Simulation summary

When the reaction HCOOH* → HCO* + OH* on Ru(0001) precovered with 9.8 CO per nm² (1.02 nm² cell) is calculated with optB88-vdW//rev-vdW-DF2 (remark: the same calculation in rev-vdW-DF2 missed its lab check on clean surfaces' barriers; the barrier may be too high, as the path starts above the reactants' lowest state; any barrier to entering the layer is left out), the transition-state energy relative to the gas-phase reactant is -0.14 eV. When MoOCl₄(ads) → MoOCl₃(ads) + Cl(ads) on Mo(110) at an O precoverage of 10.7 nm⁻² (in-plane cell area 1.12 nm²) is calculated with rev-vdW-DF2 (remark: this method missed its lab check on clean surfaces' barriers; the layer has a lower arrangement that the search missed; the barrier may be far too high, as the path may not begin at the reactant's lowest pose; the layer rearranges into a higher form than its reference, and a lower one may exist; a lower path, on which other bonds change too, may exist), the transition-state energy relative to the gas-phase reactant is -2.50 eV.